We ran DFT-r2SCAN on NaCl-type MgC and found that its site magnetic moment (max.) is 1.13 Bohr magnetons, its magnetization is 0.00 T, its spin polarization ratio at the Fermi energy (absolute value) is 0.00 % and its energy gain of the FM state over the most stable alternative spin configuration is -21.6 meV per magnetic atom.
When K₃AgO (potassium silver oxide) in #221 is calculated with DFT-r2SCAN, the mean atomic volume is 30 Å3/atom.
When Ba₂Te₇O₁₆ in #1 is calculated with DFT-r2SCAN, the density is 5.15 g/cm^3 and the cohesion energy is 4.05 eV per atom.
We ran r2SCAN+rVV10 on PHF₄ in #14 and found that its magnetic moment is 0.0 μB/atom.
We ran DFT-HSE06 on MgCdZnAs₂ (magnesium cadmium zinc arsenide) in #142 and found that its calculated direct gap Eg^dir is 0.97 eV.
We ran DD-r2SCANH with spin-orbit coupling on anatase HfO₂ and found that its offset of the lowest direct gap above the band gap computed with DD-r²SCANH is 0.23 eV.
We ran DFT-r2SCAN on the (101̄7) surface plane of Co-Pt-Ga compound Co₄PtGa₅ in #166 and found that its surface formation energy is 1.5 J/m^2.
When Cs5SnAs3 in Pnma is calculated with r2SCAN+rVV10, the density is 4.59 g/cm^3 and the cohesion energy is 2.44 eV per atom.
When NiTi₂O₅ (nickel titanium oxide) in #15 is calculated with r2SCAN+U, the mean atomic volume is 10 Å3/atom.
We ran r2SCAN+D4 on the Rh-Bi compound RhBi₃ in #62 and found that its mean atomic volume is 27 Å3/atom.
When Mo₂CrBa₂KO₉ in #164 is calculated with DFT-r2SCAN, the density is 6.19 g/cm^3, the cohesion energy is 5.58 eV per atom and the DOS at EF is 0.121 per eV per atom.
When Mo₂NbKSi₆N₁₂ in #193 is calculated with DFT-r2SCAN, the magnetic moment is 0.0 μB/atom.
When Al₃Ga₂P₃Se₃ in #26 is calculated with r2SCANh, the total (electronic + ionic) dielectric constant is 9.
We ran DFT-HSE06 on YTiRuO₆ (yttrium titanium ruthenium oxide) in #13 and found that its calculated direct gap Eg^dir is 2.71 eV, its calculated band gap including spin-orbit coupling is 2.65 eV, its density is 5.10 g/cm^3 and its decomposition energy ΔEd (compound minus competing phases) is 1 meV per atom.
We ran a photodiode's simulation (drift-diffusion, with HSE06's gap and AMSET on r2SCAN's bands) on orthorhombic GeSe (wavelength: 670, thickness: 2500, diameter: 30, bias: 5, gap: HSE06, bands: semilocal) and found that its photodiode 3 dB bandwidth is 4.18 GHz, its photodiode quantum efficiency (QE) at 670 nm is 96 %, its bandwidth-efficiency product (BEP) is 4.03 GHz and its photocurrent density at saturation is 967.7 A/cm².
We ran Boltzmann equation in r2SCAN+U, with Ti's mass set to 178.5 on CsTi₂V₃O₁₂ (cesium titanium vanadium oxide) in #167 (temperature: 300, mass of: Ti, mass: 178.5) and found that its interband tunnelling share of the lattice thermal conductivity at 300 K (Boltzmann equation, r²SCAN+U, modified mass for one element) is 46.68 %, its 4ph share of the total scattering rate of heat-carrying phonons at 300 K (r2SCAN+U phonon BTE, mass substitution on one element) is 24.3 %, its Λ50 at 300 K (phonon BTE, r2SCAN+U, mass of one element changed) is 3.8 nm, its κ_lat(300 K) along the a axis from the BTE with r2SCAN+U force constants and mass substitution on one element is 1.36 W m-1 K-1, its r2SCAN+U phonon thermal conductivity in the b direction at 300 K from the Boltzmann transport equation with one element's atomic mass changed is 1.36 W m-1 K-1 and its κph ∥ c (300 K, phonon BTE, r2SCAN+U, mass of one atomic species changed) is 1.48 W m-1 K-1.
When trigonal Mn₂Sb₂O₇ is calculated with r2SCAN+U, the density is 5.89 g/cm^3 and the decomposition energy ΔEd (compound minus competing phases) is 21 meV per atom.
We ran DFT-r2SCAN on the (103̄) surface plane of Li₃Ni₇TiO₁₁ (lithium nickel titanium oxide) in #8 and found that its surface formation energy is 1.0 J/m^2.
We ran DFT-r2SCAN on NiSmBC in #129 and found that its density is 7.61 g/cm^3, its decomposition energy ΔEd (compound minus competing phases) is -19 meV per atom and its DOS at EF is 0.19 per eV per atom.
When AlBeAsPo in #160 is calculated with r2SCAN+rVV10, the calculated band gap Eg is 1.6 eV.
We ran DFT-r2SCAN on B₂O₃ in #60 and found that its magnetic moment is 0.0 μB/atom.
Measurements on Zn2SiO4 (rhombohedral, R-3) find a size of the birefringence of 0.02. Measurements on Zn2SiO4 (willemite, R-3) find a refractive index of 1.691 (at 589 nm). When Zn₂SiO₄ in #121 is calculated with r2SCAN, of the electrons alone, at long wavelengths, the linear birefringence is 0.011 and the optical index n is 1.742.
When MgSb₂O in #53 is calculated with r2SCAN, from the optical spectrum, the conduction-electron plasma energy is 1.70 eV.
We ran DFT-r2SCAN on the (101̄1) surface plane of Tl₆TeO₁₂ in #148 and found that its surface formation energy is 0.7 J/m^2.
We ran DFT-r2SCAN on ordered Mg₀.₅Zn₀.₅Ru in #139 and found that its bulk modulus is 147 GPa.
When Ca₆HfO₈ (calcium hafnium oxide) in #225 is calculated with r2SCAN, Reuss's bound at 300 K, the bulk modulus (Reuss bound) at 300 K calculated with r²SCAN is 103.9 GPa.
When IrTe2 (P-3m1) is measured, the density is 10.3 g/cm³ (X-ray density). When IrTe₂ (iridium telluride) in #10 is calculated with DFT (LDA), the density is 10.64 g/cm^3, the decomposition energy ΔEd (compound minus competing phases) is 13 meV per atom and the DOS at EF is 0.40 per eV per atom.
We ran AMSET without the carriers' screening of phonons (r2SCAN's bands fitted to HSE06's, with spin-orbit coupling) on Ba₂CeThAs₄ (barium cerium thorium arsenide) in #74 (temperature: 600, bands: hse06, carriers: holes, doping: 19) and found that its μh (AMSET, 600 K) is 17 cm² V⁻¹ s⁻¹, its AMSET-calculated p-type mobility at 600 K along the axis with the second-highest mobility is 20 cm² V⁻¹ s⁻¹, its relative contribution of polar optical phonons to hole scattering in the pure crystal at 600 K is 96 %, its 1/τ_POP (holes, pure crystal, 600 K) is 141.2 per ps, its hole mobility at p = 10¹⁹ cm⁻³ and 600 K (AMSET) is 16 cm² V⁻¹ s⁻¹ and its AMSET electrical conductivity at 600 K for a hole concentration of 10¹⁹ cm⁻³ is 25 S/cm.
We ran HSE06, of the electrons alone, at long wavelengths on Cu4B4TeSe7 in P2 and found that its linear birefringence is 0.038 and its optical index n is 2.823.
When CoGaO₃ (cobalt gallium oxide) in #12 (without spin polarization) is calculated with r2SCAN+U, the density is 6.02 g/cm^3.
When ScAlB₂O₆ in #148 is calculated with DFT-r2SCAN, the absolute ratio of negative- to positive-Grüneisen mode contributions to thermal expansion at 300 K, calculated with r²SCAN is 1 % and the direction-averaged CLTE at 300 K (full QHA with r2SCAN) is 5.3 ppm/K.
We ran r2SCAN+U on ZnMo₂F₈ (zinc molybdenum fluoride) in #2 and found that its mean atomic volume is 14 Å3/atom.